| crystal | symmetry | case | method | remark | result |
|---|---|---|---|---|---|
| V5S8 | C2/m | Ni substituting for V (site 1 of 3), 1 in 10 | PBEsol | - | substitution energy 1.66 eV |
| 1T-TiS2 | P-3m1 | point defect Pt_Ti, sublattice concentration 1/9 | vdW-DF-cx | doubtful: it includes the strain energy of another functional's geometry | substitution energy 3.65 eV |
| rutile NiF2 | P4_2/mnm | point defect In_Ni, sublattice concentration 1/8 | PBEsol | - | substitution energy -1.13 eV |
| orthorhombic PbZn3SSe3 | Pmm2 | - | PBEsol | - | mean atomic volume 24.7 Å³ per atom |
| LaZnAsN | P63mc | - | r2SCAN+SOC | - | density of states within about 0.4 eV of the Fermi energy 0.759 states/eV per atom |
| trigonal CaAlSiH | P3m1 | (11-20) surface, film thickness 6.2 Å | HSE12 | - | E_vac − E_VBM 4.61 eV |
| orthorhombic PbSn3Se4 | Cmmm | neutral point defect O_i, vs. pure elements, 32 atoms/cell | SevenNet-l3i5 (machine-learned potential) | - | ΔEf -1.18 eV |
| Sc6Cu5Zn | Cmmm | (010) surface, 6.8 Å film | PET-MAD-S 1.6 (machine-learned potential) | - | surface formation energy 1.47 J/m2 |